At the PBEsol level, Sc5ZrAu4(1 1 0) (space group P4/mmm, no. 123) (9.3-Å-thick slab) shows a surface energy of 1.3 J/m^2. At the AM05 level, Cs2Ge3Te5(0 1 0) (space group C2/m, no. 12) (8.7-Å-thick slab) (remark: doubtful: it includes the strain energy of another functional's geometry) shows a surface energy of 0.2 J/m^2.